Simulation summary

4H-silicon carbide, defect pair of a hydrogen interstitial and a vanadium dopant on a silicon site, 4H polytype, charge +2, C3v symmetry, atom: the defect's H, with 1 C and 1 V as neighbours
functional: r2SCAN
remark: further local modes may be missing
∠C–H–V: 178 degrees